DFT results

pristine ruthenium (0001) substrate, surface Ru atom (bonded to 9 Ru, and to F of the adsorbate; level with the adsorbate-free surface's top heavy atom; one of 9 alike) beside reacted SF6 (split into F3S (on Ru) and 3 × F (on Ru)), adsorbate coverage of 0.99 per nm² by r2SCAN on r2SCAN+rVV10 geometries (remark: other products may be lower) => Bader charge of Ru (ground state) 0.15 e, Bader charge of Ru (with the core hole, counting its charge) -0.14 e, range of the initial-state Ru 3d5/2 shifts over the like atoms (highest less lowest) 0.05 eV